Within r2SCAN on HSE06 geometries, As on N's site next to Fe on Ga's site in wurtzite GaN [P63mc] (charge 0, spin 5/2, about C3v symmetry, nucleus: Ga with 4 N at 1.94 to 1.97 Å, 4.71 Å from the atom with the most spin) (remark: the isotropic part lacks core polarization; in a test radical the isotropic part was over 25% off the all-electron value) is found to have an isotropic hyperfine parameter a(⁶⁹Ga) of 6.42 MHz and a b(⁶⁹Ga) (axial hf term, A∥ = a + 2b) of 0.63 MHz.